SCAN predicts that β-Si₃N₄ (P63 starting geometry) (remark: doubtful: it includes the strain energy of another functional's geometry) has an energy relative to the P63/m phase of 0.17 meV atom⁻¹.